## MoS2(0001) [P6_3/mmc]/RuGa2(001) [Fddd] heterostructure
r2SCAN+rVV10 with HSE06 band edges results
valence band offset of MoS2 with respect to RuGa2: -0.896 eV
conduction band offset of MoS2 with respect to RuGa2: -0.0392 eV